{"compound": "monoclinic Ga₂O₃", "system": "substitutional Fe on the Ga site next to substitutional Ge on the Ga site (Fe_Ga–Ge_Ga), charge 0, spin 2, on the Ga site with 4 O at a mean 1.84 Å and the Ga site with 6 O at a mean 2.00 Å, about C1 symmetry", "method": "PBEsol on HSE06 geometries", "net unpaired spin on all iron atoms combined [electrons]": 3.67, "net unpaired spin on all gallium atoms combined [electrons]": -0.04, "net unpaired spin on all germanium atoms combined [electrons]": 0.01, "net unpaired spin on all oxygen atoms combined [electrons]": 0.36}